compound, space group, case, functional, result
ZrTiCN, R3m, "Ge_C (next to 3 Ti and 3 Zr), 1 in 8", DFT-r2SCAN, DOS near EF (about ±0.4 eV) 0.342 states/eV per atom
titanium monosilicide (TiSi), Cmmm, "V_Ti⁰, 32-atom cell", DFT-PBEsol, DOS near EF (about ±0.4 eV) 0.636 states/eV per atom
Sr2HfRuO6, I4/m, -, MS2, DOS near EF (about ±0.4 eV) 0.237 states/eV per atom; spin polarization ratio near the Fermi energy -94.38 %; largest local spin magnetic moment μ_spin 1.405 Bohr magnetons
ordered Ta0.5Nb0.5WS4, Pmm2, -, DFT-r2SCAN, DOS near EF (about ±0.4 eV) 0.387 states/eV per atom